First-principles data

MACE-MPA-0 (machine-learned potential) predicts that a (0 0 1)-oriented surface of orthorhombic KGa (Pnma) (12.7 Å thick) has a surface energy γ of 0.2 J m⁻².